Computed values

r²SCAN+U predicts that LiAgCoF6 [C2/c] has an energy of formation of -2.1 eV per atom.

r2SCAN meta-GGA gives ScZrAu2Ga2 [P-6m2, no. 187] a field gradient Vzz (Au) of 25.5 ×10²¹ V/m², a field gradient's asymmetry (Au) of 0.00, a quadrupole coupling size (Au) of 337 MHz and a highest NQR line (Au) of 169 MHz.

r2SCAN meta-GGA predicts that gold-197 Mössbauer spectra of Ba8PtAg2Au [P2/m, no. 10] has a quadrupole splitting (Au) of 0.42 mm/s, a field gradient Vzz (Au) of 3.47 ×10²¹ V/m² and a field gradient's asymmetry (Au) of 0.92.

r²SCAN+rVV10 with HSE06 band edges predicts that tetragonal Bi2O2Te(112) contacted by TaN(10-10) (P-6m2) (remark: this method failed a lab check: a barrier's change between two metals on one substrate) has an electron barrier of 0.05 eV.

r²SCAN+rVV10 with HSE06 band edges predicts that monolayer PbI2 on Ti3C2Cl2 (remark: this method failed a lab check: a barrier's change between two contacts, against spectra) has an electron barrier of 0.199 eV.

r²SCAN + SOC predicts that FrRuF6 [R-3m] has an orbital moments (spins along c, Ru) of -0.027 μB.

r2SCAN meta-GGA gives Hf3Au2In3 [P-62m, no. 189] a field gradient's asymmetry (Hf) of 0.63, a highest NQR line (Hf) of 344 MHz, a field gradient Vzz (Au) of 1.79 ×10²¹ V/m² and a field gradient's asymmetry (Au) of 0.00.

r2SCAN meta-GGA gives Cr3MnAl2 [P4mm, no. 99] a Curie Weiss temperature of -3150 K.